Calculated properties

a-ZrO₂ between two TiN(001) contacts (5.2 extra O/nm²), O atom (bonded to 2 Ti at 1.90 to 2.03 Å and 1 Zr at 2.11 Å; 1.8 Å into the amorphous ZrO2 from the electrode's outer plane) in a stack by LAK ΔSCF on r²SCAN geometries (remark: atoms' shifts narrowly missed their lab check; one small model of the interface; the shift's zero is unsure by a few tenths of an eV) → oxygen 1s binding energy minus its average over the amorphous ZrO₂ region 3 to 5.5 Å away from the metal -0.47 eV
hydroxylated wurtzite ZnO(0001) with a bridging OH density of 5.6 × 10¹⁴ cm⁻², O atom (bonded to H and C, and to Zn of the surface; donating an H bond to O) of intact adsorbed MeOH, at a coverage of 0.92/nm² by HSE06 ΔSCF on r²SCAN+rVV10 geometries (remark: not checked against measurements; the slab has an unscreened polarization field; a bond of the surface opens) → O 1s BE shift from O bonded to H and C in methanol vapor -3.08 eV
amorphous Ga-Zn-O with Ga:Zn = 5:1, O atom (neighbours Ga at 1.79 Å (which has 4 O), Ga at 1.88 Å (4 O), Ga at 1.91 Å (5 O)), defect-free quenched configuration #2 by r²SCAN ΔSCF (remark: not checked against measurements; a learned potential made the glass) → O 1s BE shift vs. mean O BE of the defect-free film 0.82 eV
amorphous In-Ga-O with In:Ga = 1:1, O atom (neighbours Ga at 1.89 Å (which has 4 O), In at 2.08 Å (4 O), In at 2.18 Å (5 O); 2.12 Å from the defect) at an O vacancy (charge +2; the missing O was bonded to 2 In and 1 Ga; nearest metals In at 2.2 Å, In at 2.4 Å, Ga at 2.8 Å, Ga at 3.1 Å and Ga at 3.4 Å) by LAK ΔSCF on r²SCAN geometries (remark: not checked against measurements; a learned potential made the glass; includes a lasting rearrangement of the glass; without the cell's charged background, about 0.2 eV higher per unit of positive charge) → O 1s BE shift vs. mean O BE of the defect-free film 0.52 eV
hydroxylated monoclinic HfO₂(1̄11) surface (2.3 terminal OH/nm², 2.3 bridging OH/nm²), O atom (in C5MoO5; bonded to C, and to Hf of the surface; one of 2 alike) of the adsorbed product of the step Mo(CO)6 → Mo(CO)5* + CO, at a coverage of 0.76/nm² by PBEsol ΔSCF on r²SCAN+rVV10 geometries (remark: not checked against measurements; the product may have lower forms) → core-level O 1s binding-energy shift (relative to O bonded to C in gaseous hexacarbonylmolybdenum) -1.40 eV
amorphous multicomponent oxide with In, Ga and Zn cations in a mole ratio of 1:1:2, O atom (neighbours Ga at 1.86 Å (which has 4 O), Zn at 1.97 Å (4 O), In at 2.04 Å (5 O); 3.13 Å from the defect) at an O vacancy (charge 0; the missing O was bonded to 1 In and 2 Ga; nearest metals Ga at 1.5 Å, Ga at 1.6 Å, In at 2.3 Å, Zn at 3.1 Å and Ga at 3.4 Å) by HSE06 ΔSCF on r²SCAN geometries (remark: not checked against measurements; a learned potential made the glass) → O 1s BE shift vs. mean O BE of the defect-free film 0.09 eV
(101)-oriented α-cristobalite SiO₂ with a single-silanol surface concentration of 4.9 × 10¹⁴ cm⁻², O atom (in Cl2H2MoO2; bonded to H and Mo; one of 2 alike) of the adsorbed product of the step O-MoCl3(OH)* + H2O → O-MoCl2(OH)2* + HCl (earlier: MoCl5 binds at O-H and loses Cl as HCl, then H2O replaces the grafted group's Cl with OH, releasing HCl), at a coverage of 0.61/nm² by PBEsol ΔSCF on r²SCAN+rVV10 geometries (remark: not checked against measurements; the product may have lower forms) → O 1s BE shift from O with 2 bonded H neighbors in H₂O vapor -2.19 eV
amorphous In-Ga-O with In:Ga = 2:1, O atom (of those within 4 Å) whose 1s level changes most at an O vacancy (charge +2) by r²SCAN ΔSCF (remark: not checked against measurements; a learned potential made the glass; without the cell's charged background, about 0.2 eV higher per unit of positive charge; some sites aren't minima in HSE06; some sites include a lasting rearrangement of the glass) → O 1s core-level shift (CLS) averaged over 7 sites and referenced to the mean O binding energy in the defect-free film 0.60 eV, ΔBE(O 1s) relative to the O mean in the defect-free film (min of 7 sites) 0.12 eV, O 1s core-level shift (CLS) from the mean O 1s BE of the defect-free film, maximum across 7 sites 1.27 eV